Simulation summary

Task: estimate the PET-OMat-S+D3(BJ) (machine-learned potential) result for Ba₂O₈SrV₂ (#166).
Answer: C44 30.20 GPa, Voigt-Reuss-Hill Poisson ratio ν_VRH 0.316, vL (polycrystal) 4.989 km s⁻¹, isotropic aggregate VS 2.590 km s⁻¹ and θD from the mean sound velocity 344.3 K

Task: estimate the PET-OMAD-S (machine-learned potential) result for Cs3Rb5S4 (Pm).
Answer: polycrystalline shear modulus in the Voigt-Reuss-Hill approximation 4.83 GPa, Hill Young's modulus EH 13.03 GPa, Voigt-Reuss-Hill Poisson ratio ν_VRH 0.350, vL (polycrystal) 2.389 km s⁻¹, isotropic aggregate VS 1.148 km s⁻¹ and θD from the mean sound velocity 116.3 K

Q: What does r2SCAN give for In5P4Sb (Cm) (remark: without LO-TO splitting)?
A: The highest Γ-point phonon frequency is 329 cm-1.

Q: What does PET-OMat-S (machine-learned potential) give for BaS₃Sn (#167)?
A: The volume is 26 Å3/atom.

Task: estimate the r2SCAN result for Cs₂GaI₄Na (#10).
Answer: lowest zone-center optical phonon frequency (negative if imaginary) 16.39 cm-1, mean electronic dielectric constant ε∞ 3.453 and long-wavelength index of refraction (isotropic average) 1.858

Task: estimate the PET-MAD-S 1.6 (machine-learned potential) result for CNbTi (#129).
Answer: bulk modulus 182 GPa

Q: What does PBEsol give for Ag₂Au₂O₄PbSn (#5) (biaxial ε∥ = +0.5%, (001) plane) (remark: doubtful)?
A: The mean electronic dielectric constant ε∞ is 9.592 and the long-wavelength index of refraction (isotropic average) is 3.097.

Q: What does r2SCAN give for Mg₄OSe₇ (#146)?
A: The vL (polycrystal) is 4.458 km s⁻¹, the isotropic aggregate VS is 2.361 km s⁻¹ and the θD from the mean sound velocity is 285.1 K.

Task: estimate the r2SCAN result for fluorite-type SrCl2 (Fm-3m).
Answer: formation energy -2.8 eV/atom
Experimentally, SrCl2 (Fm-3m) has a formation enthalpy of -828.9 kJ/mol, or -2.864 eV/atom (cubic, 298 K).

Task: estimate the rSCAN result for hexagonal CrSi₂.
Answer: calculated band gap Eg 0.5 eV
As measured, it has a band gap of 0.35 eV (C40, single crystal).

Task: estimate the r2SCAN result for Ca₂ISb (#166).
Answer: C13 15.54 GPa, C33 41.21 GPa, C44 14.00 GPa, Voigt-Reuss-Hill Poisson ratio ν_VRH 0.257, vL (polycrystal) 3.537 km s⁻¹ and isotropic aggregate VS 2.024 km s⁻¹

Task: estimate the r2SCAN result for ordered Hf₀.₂₅Zr₀.₇₅O₂ (#1) (remark: doubtful).
Answer: effective mass of electrons 1.98 m_0

Task: estimate the r²SCAN+D3(BJ)-ATM result for 4Hb-S₂Ta (biaxial ε∥ = +0.5%, (0001) plane).
Answer: near-Fermi-level density of states (DOS, window half-width ≈ 0.4 eV) 0.523 states/eV per atom, strain energy per atom 0.767 meV per atom and avg. in-plane stress (+ = tension) 1.232 GPa

Task: estimate the HISS result for AgBS₂ (#12).
Answer: volume 18 Å3/atom

Task: estimate the SevenNet-l3i5 (machine-learned potential) result for As₃BiSiSnZn₂ (#1) (remark: without LO-TO splitting).
Answer: highest Γ-point phonon frequency 317 cm-1

Q: What does PBEsol give for CsRb2AsF6 (R3)?
A: The static dielectric constant κ is 11.